{"compound": "CdSb2", "space_group": "Pna21", "system": "temperature: 900, bands: hse06, carriers: electrons, doping: 19", "method": "AMSET without the carriers' screening of phonons (r²SCAN's bands fitted to HSE06's, with spin-orbit coupling)", "rate at which polar phonons scatter electrons in the pure crystal at 900 K [per ps]": 36.7, "Seebeck coefficient with 10¹⁹ electrons per cm³ at 900 K by AMSET [μV/K]": -343}
{"compound": "LiCuAs2", "space_group": "No. 33", "system": "temperature: 900, bands: hse06, carriers: electrons, doping: 19", "method": "AMSET without the carriers' screening of phonons (r²SCAN's bands fitted to HSE06's, with spin-orbit coupling)", "rate at which polar phonons scatter electrons in the pure crystal at 900 K [per ps]": 58.2, "Seebeck coefficient with 10¹⁹ electrons per cm³ at 900 K by AMSET [μV/K]": -452}
{"compound": "Pd3SnO8", "space_group": "No. 14", "system": "temperature: 900, bands: hse06, carriers: electrons, doping: 19", "method": "AMSET without the carriers' screening of phonons (r²SCAN's bands fitted to HSE06's, with spin-orbit coupling)", "rate at which polar phonons scatter electrons in the pure crystal at 900 K [per ps]": 124.5, "Seebeck coefficient with 10¹⁹ electrons per cm³ at 900 K by AMSET [μV/K]": -615}
{"compound": "CdAs2 (cadmium diarsenide)", "space_group": "No. 33", "system": "temperature: 900, bands: hse06, carriers: electrons, doping: 19", "method": "AMSET without the carriers' screening of phonons (r²SCAN's bands fitted to HSE06's, with spin-orbit coupling)", "rate at which polar phonons scatter electrons in the pure crystal at 900 K [per ps]": 67.8, "Seebeck coefficient with 10¹⁹ electrons per cm³ at 900 K by AMSET [μV/K]": -390}
{"compound": "CdZn3Sb8", "space_group": "No. 5", "system": "temperature: 900, bands: hse06, carriers: electrons, doping: 19", "method": "AMSET without the carriers' screening of phonons (r²SCAN's bands fitted to HSE06's, with spin-orbit coupling)", "rate at which polar phonons scatter electrons in the pure crystal at 900 K [per ps]": 25.6, "Seebeck coefficient with 10¹⁹ electrons per cm³ at 900 K by AMSET [μV/K]": -482}
{"compound": "ZnSb2", "space_group": "No. 33", "system": "temperature: 900, bands: hse06, carriers: electrons, doping: 19", "method": "AMSET without the carriers' screening of phonons (r²SCAN's bands fitted to HSE06's, with spin-orbit coupling)", "rate at which polar phonons scatter electrons in the pure crystal at 900 K [per ps]": 25.0, "Seebeck coefficient with 10¹⁹ electrons per cm³ at 900 K by AMSET [μV/K]": -437}
{"compound": "Sn3Te2Se", "space_group": "No. 62", "system": "temperature: 900, bands: hse06, carriers: electrons, doping: 19", "method": "AMSET without the carriers' screening of phonons (r²SCAN's bands fitted to HSE06's, with spin-orbit coupling)", "rate at which polar phonons scatter electrons in the pure crystal at 900 K [per ps]": 112.4, "Seebeck coefficient with 10¹⁹ electrons per cm³ at 900 K by AMSET [μV/K]": -335}
{"compound": "LuCuZnAs2", "space_group": "No. 156", "system": "temperature: 900, bands: hse06, carriers: electrons, doping: 19", "method": "AMSET without the carriers' screening of phonons (r²SCAN's bands fitted to HSE06's, with spin-orbit coupling)", "rate at which polar phonons scatter electrons in the pure crystal at 900 K [per ps]": 107.6, "Seebeck coefficient with 10¹⁹ electrons per cm³ at 900 K by AMSET [μV/K]": -253}